Computed values

| Crystal | Symmetry | Functional | Electronic density of states near the Fermi level (within about 0.2 eV) [states/eV per atom] |
|---|---|---|---|
| AgAu₂Sn | Pmm2 | DFT-PBE | 0.283 |